When CrMn5GaGe [Amm2] (applied [001]–[010] shear of +1.8%) is calculated with DFT-PBEsol (remark: doubtful), the density of electronic states g(E) within roughly 0.2 eV on either side of the Fermi level is 1.001 states/eV per atom, the spin polarization near the Fermi level is 26.75 %, the largest single-site spin moment (m_max) is 1.578 Bohr magnetons, the ΔE vs. the undeformed cell is 0.813 meV atom⁻¹ and the shear stress is 1.270 GPa.